Computed values

EAM (force field) run on Ta3W4 [I4/mmm] finished: volume = 16.6 Å³ per atom
DFT (PBEsol) run on Hf2WIrO8 [Cmm2] finished: volume = 11.7 Å³ per atom
MACE-MPA-0 (machine-learned potential) run on PtPd2Ni4 [R3m] finished: volume = 13.2 Å³ per atom
DFT (r2SCAN) run on Cs2HgSnTe4 [I-42m] finished: volume = 40.6 Å³ per atom
PET-OMat-S (machine-learned potential) run on Rh3NiB2 [C2/m] finished: volume = 11.5 Å³ per atom
DFT (PBEsol) run on CsKTeSe [P3m1] finished: volume = 42.0 Å³ per atom
rVV10 run on TaMnTe2 [P21/c] finished: volume = 23.6 Å³ per atom
PET-OMat-S (machine-learned potential) run on Mg2ZnCdS4 [Cm] finished: volume = 23.1 Å³ per atom
rev-vdW-DF2 run on Al3InSe4 [Cm] finished: volume = 26.2 Å³ per atom
DFT (r2SCAN) run on La3PdSn3Ge2 [P-62m] finished: volume = 25.6 Å³ per atom
MACE-MPA-0 (machine-learned potential) run on Cu2NiO3 [Pmmn] (remark: not the ground state) finished: volume = 10.2 Å³ per atom
DFT (PBEsol) run on In3AlGa2N5As [Cm] finished: volume = 14.8 Å³ per atom